compound, space group, functional, result, measured
α-Cu3V2O8, P-1, r2SCAN meta-GGA, hole mass (at 3° from b) 3.2 m_e; hole mass (at 8° from the normal to the bc plane) 10 m_e; hole mass (at 3° from the normal to the ab plane) 34 m_e, -
RhNi₂MgN, P4/mmm, r2SCAN meta-GGA, quadrupole coupling size (Ni) 18.8 MHz; highest NQR line (Ni) 9.95 MHz; field gradient Vzz (Rh) 2.16 ×10²¹ V/m²; field gradient's asymmetry (Rh) 0.00; field gradient Vzz (N) 0.74 ×10²¹ V/m²; field gradient's asymmetry (N) 0.00, -
FeY, P6₃/mmc, r2SCAN+rVV10, colour CIELAB (L*) 75; colour CIELAB (a*) 0.00; colour CIELAB (b*) 0.00; colour CIELAB (C*) 0.00, -
TaNb14Sn, P4/mmm, r2SCAN meta-GGA, mean Bader basin volume (Ta) 19.0 Å³; mean Bader basin volume (Nb) 17.9 Å³; mean Bader basin volume (Sn) 23.3 Å³, -
In₂TlNaBr₄, P2/m, HSE06 hybrid DFT, calculated least direct gap 1.95 eV; calculated band gap with spin-orbit coupling 1.70 eV; calculated least direct gap with spin-orbit coupling 1.78 eV, -
HgGeF₅, P-1, r2SCAN+rVV10 shifted to the HSE06 gap, onset of direct absorption at 1 per μm 4.22 eV; calculated onset above band gap 0.53 eV; onset of direct absorption at 10 per μm 4.23 eV; direct absorption at 589 nm 0.00 per μm; efficiency of an ideal solar cell 0.5 μm thick by direct absorption 0.0 %, -
V6MnRu, Amm2, r2SCAN meta-GGA, states at the Fermi level per eV per atom of its element (V 3d) 0.75; states at the Fermi level per eV per atom of its element (Mn 3d) 0.54; states at the Fermi level per eV per atom of its element (Ru 4d) 0.24, -
InTiHf₃, Cmcm, r2SCAN meta-GGA, states at the Fermi level 0.86 per eV per atom, -
Ir₂ScY₂, C2/m, r2SCAN meta-GGA, elastic constant (C46) -2.1 GPa, -
CeRb₃F₈, I4/mmm, HSE06 hybrid DFT, sizes of the largest moments within atomic spheres (F) 0.14 μB, -
U₃PaCs₂O₁₂, R-3m, r2SCAN meta-GGA, mean Bader charge (Cs) 0.93 e; mean Bader charge (Pa) 3.01 e; mean Bader charge (U) 2.98 e; mean Bader charge (O) -1.15 e, -
LaPdPtIn, P63mc, r2SCAN meta-GGA, shear modulus 33.7 GPa; Young's modulus 90.8 GPa; Poisson ratio 0.35; density 10.5 g/cm³; hydrostatic bulk modulus 96.8 GPa; universal anisotropy index 0.08, -
NbHfTe₄, P-3m1, r2SCAN+rVV10, resistivity times mean free path along worst axis 482 ×10⁻¹⁶ Ω m²; spin polarisation of current -19 %, -
Sn₄IrRhEu₂, Amm2, r2SCAN meta-GGA, volume 23.2 Å³/atom, -
NpSc₂Rb₂S₆, C2/m, r2SCAN+rVV10, mean Bader basin volume (Rb) 27.9 Å³; mean Bader basin volume (Sc) 10.2 Å³; mean Bader basin volume (Np) 18.8 Å³; mean Bader basin volume (S) 31.7 Å³, -
B2 CeTe, -, r2SCAN+rVV10, interband ε2 (0.5 eV) 24; interband ε2 (0.75 eV) 20; interband ε2 (1 eV) 11; interband ε2 (1.25 eV) 9.5; interband ε2 (1.5 eV) 7.1; interband ε2 (2 eV) 4.4, -
Pu₃Sc₃LiS₈, R-3m, r2SCAN meta-GGA, energy above hull 49 meV/atom; cohesive energy 5.24 eV/atom; density 6.00 g/cm³; formation energy with spin-orbit coupling -2.086 eV/atom, -
Zn₅MnHf₆, Immm, r2SCAN meta-GGA, colour CIELAB (L*) 79; colour CIELAB (a*) -1; colour CIELAB (b*) 2; colour CIELAB (C*) 2, -
C₁₈H₁₀Cl₄N₂, P-1, r2SCAN+rVV10, volume 11.5 Å³/atom, -
La2CuAu3Al4, P-4m2, r2SCAN meta-GGA, width of hyperbolic range 0.00 eV; mean interband ε2 from 800 to 2500 nm 31, -
RbLiCu₂(SO₄)₂(OH)·H₂O, Cm, HSE06 hybrid DFT, calculated band gap 0.76 eV, -
Ni₄Mn, I4/m, r2SCAN meta-GGA, plasma frequency 5.51 eV; rms Fermi velocity 4.24 ×10⁵ m/s; resistivity times mean free path 9.86 ×10⁻¹⁶ Ω m²; lowest plasma frequency 5.46 eV; highest plasma frequency 5.60 eV; resistivity times mean free path along best axis 8.44 ×10⁻¹⁶ Ω m², -
BiYCa₂O₆, R-3, r2SCAN meta-GGA, mean Bader charge (Ca) 1.60 e; mean Bader charge (Y) 2.23 e; mean Bader charge (Bi) 2.61 e; mean Bader charge (O) -1.34 e, -
Ni₁₂Tm₂P₇, P-6, r2SCAN meta-GGA, reflectance (450 nm) 40 %; reflectance (550 nm) 46 %; reflectance (633 nm) 49 %; reflectance (650 nm) 49 %, -
AuPt₃Ba₂Sb₄, P-4m2, r2SCAN+rVV10, mean Bader basin volume (Ba) 25.3 Å³; mean Bader basin volume (Pt) 25.4 Å³; mean Bader basin volume (Au) 24.1 Å³; mean Bader basin volume (Sb) 23.4 Å³, -
NpFr₂S₃, C2/c, r2SCAN+rVV10, electron density of states mass 11 m_e; effective density of conduction states at 300 K 9.4e+20 per cm³; distance to the next conduction band of its spin 0.00 eV; distance to the conduction bottom of the other spin 1.05 eV; hole mass 2.9 m_e; hole density of states mass 5.0 m_e, -
Mn₂MgSe₃, Immm, HSE06 hybrid DFT, calculated least direct gap 2.47 eV, -
VNbCl₆, P-31m, r2SCAN+U+rVV10, electron mass (in the ab plane) 5.7 m_e; electron mass (along c) 6.0 m_e, -
Rb6ThF12, R-3, r2SCAN meta-GGA, states at Fermi level with spin-orbit coupling 0.78 per eV per atom, -
Zn₃Mg₃Ca, P6₃/m, r2SCAN meta-GGA, mean Bader basin volume (Ca) 14.0 Å³; mean Bader basin volume (Mg) 10.9 Å³; mean Bader basin volume (Zn) 32.2 Å³, -
Ni₃La₇, P6₃mc, r2SCAN meta-GGA, calculated band gap 0.00 eV, "band gap 0 eV (hexagonal, a metal, no gap)"
Ba2ZnBiP, P21/m, r2SCAN+rVV10, elastic constant (C44) 26.1 GPa; elastic constant (C55) 12.7 GPa; elastic constant (C66) 16.8 GPa; elastic constant (C15) 3.8 GPa; elastic constant (C25) -1.9 GPa; elastic constant (C35) 2.9 GPa, -